Q: What does SevenNet-0 (machine-learned potential) give for tetragonal Zn2Ni6C [P4/mmm, tetragonal]?
A: The volume is 11.0 Å³ per atom.